Calculated properties

compound	case	functional	remark	result
Ge(001)-(2×1) with all other surface sites capped by Cl	reaction SiH3Cl(g) → SiH2Cl* + H* (dissociative adsorption) at the two atoms of one dimer (bare Ge and bare Ge), lateral cell area of 2.56 nm²	HSE06-D3(BJ)//r2SCAN+rVV10	r2SCAN+rVV10 missed its lab check on barriers	energy barrier measured from the adsorbed state 0.60 eV; ΔE‡ measured from the infinitely separated reactants -0.10 eV; Ea,rev 1.78 eV
amorphous AlOF	ligand transfer F* + Ga(CH3)3 → CH3* + GaF(CH3)2, which hands CH3 to a top Al atom (originally bonded to 4 F and 2 O), 1.39 nm² cell	ωB97M-V//r2SCAN+rVV10	r2SCAN+rVV10 missed its lab check on barriers; a higher saddle may lie on the way; a lower path may exist; one site of one small amorphous model; the barrier may be largely the molecule's release from another site; the starting site has a lower form	energy barrier from the adsorbed state 0.89 eV; relative energy of the transition state, with the separated reactants as zero -0.03 eV; reverse reaction barrier with the products still adsorbed 0.18 eV
β-Si₃N₄(0001) terminated with 6.0 NH₂/nm² and 6.0 NH/nm²	etch step (*N)2(*NH)SiF + HF(g) → (*N)2SiF2···*NH2 (HF adding across the Si-N back bond (to *NH)), A = 1.50 nm² per surface cell	ωB97M-V//r2SCAN+rVV10 with a CCSD(T) cluster correction	r2SCAN+rVV10 missed its lab check on barriers	energy barrier from the adsorbed state 1.46 eV; relative energy of the transition state, with the separated reactants as zero 0.82 eV; reverse reaction barrier 0.50 eV
(101) face of α-cristobalite (SiO₂) bearing 4.9 single silanols (≡Si–OH) per square nanometre	reaction O-Pd(acac)* + N2H4 → O-Pd(NHNH2)* + Hacac (co-reactant's ligand exchange; following O-H* + Pd(acac)2 → O-Pd(acac)* + Hacac; the grafted Pd is bonded to one O and one OH of the surface), lateral cell size 1.63 nm²	RPBE//r2SCAN+rVV10	r2SCAN+rVV10 missed its lab check on barriers; a barrierless path may exist	reaction barrier with respect to the adsorbed initial state 1.52 eV; energy of the activated complex with the isolated reactants taken as zero 0.38 eV; E(TS) − E(adsorbed products) -0.01 eV
(001) SnF₄	ligand transfer F* + GeCl4 → Cl* + GeFCl3, which hands Cl to a top Sn atom (originally bonded to 6 F), A = 1.65 nm² per surface cell	r2SCAN+rVV10	this method missed its lab check on barriers	energy barrier from the adsorbed state 0.92 eV; relative energy of the transition state, with the separated reactants as zero 0.51 eV; reverse reaction barrier with the products still adsorbed 1.26 eV; Ea,overall (largest rise from any state to a later one, incl. desorption) 0.92 eV
F-covered Si₀.₅Ge₀.₅(100) surface (2×1, 1 F on each dimer atom)	etch step F2(g) → F (on a further Ge and a further Ge) + F (on the site's own Ge), with the surface's Ge-Ge and Ge-F parted, and Ge-F formed (the first reaction of F2 near the Ge-Ge back bond of (*Ge)(*Si)GeF2; once the site has reacted with 1 F2), at a site with one Ge that starts bonded to F at 1.72, F at 1.78, Si at 2.40 and Ge at 2.43 Å, 1.22 nm² cell	r2SCAN+rVV10	this method missed its lab check on barriers; another bond may react more easily; no saddle was found; one random arrangement of the alloy; the barrier from the intact adsorbed state is unknown	ΔE‡ relative to the initial state of the path 0.00 eV
amorphous Al₂O₃ with a surface F coverage of 7.2 nm⁻²	etch step HF(g) → F (on 1 Al) + H (on 1 O), with the surface's O-Al and O-Al parted (HF splitting its H-F bond, starting over Al and O), 1.11 nm² slab model	r2SCAN+rVV10	not checked against measurements; one patch of a glass that a learned potential made; the surface is metastable, as it has a lower form	activation energy Ea with respect to the adsorbed reactant state 0.39 eV; transition-state energy minus the sum of the isolated reactant energies -0.62 eV; Ea,rev 0.78 eV
diamond(100)-(2×1), with one H on each dimer atom	etch step (*C)2(*CH)CH + CH3(g) → (*C)2(*CH)C• + CH4(g) (CH3• taking H), 1.01 nm² cell	RPBE//r2SCAN+rVV10	r2SCAN+rVV10 missed its lab check on barriers; semilocal DFT tends to lower or remove radicals' barriers	activation energy Ea with respect to the adsorbed reactant state 0.51 eV; transition-state energy minus the sum of the isolated reactant energies 0.53 eV; E(TS) − E(adsorbed products) 0.69 eV
hydroxylated monoclinic HfO₂(1̄11), with 2.3 terminal OH and 2.3 bridging OH per nm²	reaction OH* + tBuOH → OtBu* + H2O (surface group's replacement), lateral cell size 1.31 nm²	r2SCAN+rVV10	not checked against measurements; a lower path may exist; the barrier may be largely the molecule's release from another site	reaction barrier with respect to the adsorbed initial state 0.44 eV; energy of the activated complex with the isolated reactants taken as zero -1.05 eV; E(TS) − E(adsorbed products) 0.02 eV; overall ΔE‡ including the desorption step (greatest rise from any state to any that follows it) 1.41 eV
Cl-Si(100) surface (2×1, 1 Cl on each dimer atom)	etch step ClF(g) → Cl (on the site's neighbour Si and a further Si) + F (on the site's own Si), with the surface's Si-Si parted, and Si-Cl formed (the first reaction of ClF near the Si-Si dimer bond of (*Si)2(*SiCl)SiCl), 1.18 nm² slab model	rev-vdW-DF2//r2SCAN+rVV10	r2SCAN+rVV10 missed its lab check on barriers; a state is metallic, and so sensitive to the k-mesh; another bond may react more easily	activation energy Ea with respect to the adsorbed reactant state 0.45 eV; transition-state energy minus the sum of the isolated reactant energies 0.23 eV; largest energy rise from any state to a later one on the reaction profile (overall barrier) 0.45 eV
hydroxylated rutile SnO2(110), with 4.7 terminal OH and 4.7 bridging OH per nm²	reaction O-SnMe(NMe2)2* + H2O → O-SnMe(NMe2)(OH)* + HNMe2 (co-reactant's ligand exchange; following O-H* + SnMe(NMe2)3 → O-SnMe(NMe2)2* + HNMe2; the grafted Sn is bonded to one O and one OH of the surface), 1.29 nm² cell	rev-vdW-DF2//r2SCAN+rVV10	r2SCAN+rVV10 missed its lab check on barriers; a barrierless path may exist; a lower path may exist; no saddle was found; sensitive to the slab's thickness	energy barrier measured from the adsorbed state 0.29 eV
H-covered InN(000-1)	reaction GaCl(g) + H* → GaHCl* (insertion in a surface bond) at a surface N atom, H on three top atoms in four, 1.30 nm² cell	rev-vdW-DF2//r2SCAN+rVV10	not checked against measurements	energy barrier measured from the adsorbed state 1.87 eV; ΔE‡ measured from the infinitely separated reactants 0.40 eV; Ea,rev 0.87 eV